CaSc2Au2 (space group P4/mbm) | r2SCAN | interband ε2 (0.5 eV) 76 | interband ε2 (0.75 eV) 33 | interband ε2 (1 eV) 29 | interband ε2 (1.25 eV) 31 | interband ε2 (1.5 eV) 20 | interband ε2 (2 eV) 12